Mg4NiCu (space group P6222, #180) / DFT-r2SCAN / density 3.53 g/cm³ / energy above competing phases -5 meV/atom / cohesive energy 2.68 eV/atom / states at Fermi level 0.38 per eV per atom
Bi15Sc16MoS48 (space group R3, #146) / DFT-r2SCAN (remark: the magnetic order is undecided) / largest atomic moment 1.99 μB / magnetisation 0.02 T / lead of parallel spins over the best other order 0.0 meV per magnetic atom
Y3Si5 (001) surface (space group Fdd2, #43) / DFT-r2SCAN / adsorption energy of whole NH3 in r2SCAN -0.84 eV
As3TeSe2 (space group P-3m1, #164) / rev-vdW-DF2 / energy of formation -0.07 eV/atom